[r2SCAN] NbCo2(10-10) slab in P63/mmc, no. 194, 4.1 Å thick: net spin moment = 0.96 Bohr magnetons per atom
[vdW-DF-cx] CoAuIn(11-20) slab in P3m1, no. 156, 4.4 Å thick: net spin moment = 0.51 Bohr magnetons per atom
[HSEsol] Ir2MnTe6(010) slab in C2/m, no. 12, 7.9 Å thick: net spin moment = 0.42 Bohr magnetons per atom
[r2SCAN] MnFeS3 in P21/m, no. 11: net spin moment = 1.40 Bohr magnetons per atom
[PBEsol] Mo3MnAl2C2 in P3m1: net spin moment = 0.21 Bohr magnetons per atom
[LDA] CoNiGe, (10-10)-cut slab, around 11 Å in thickness, indices relative to the ordered structure's axes, outermost Co exchanged for Pt: net spin moment = 0.00 Bohr magnetons per atom
[AM05] Co2NiAg(110) slab in P4mm, no. 99, 3.7 Å thick: net spin moment = 1.07 Bohr magnetons per atom
[PBEsol] Cu2Sb-type MnAlGe in P4/nmm, no. 129: net spin moment = 0.61 Bohr magnetons per atom; vs measured: saturation moment per atom = 0.567 μB (Cu2Sb type)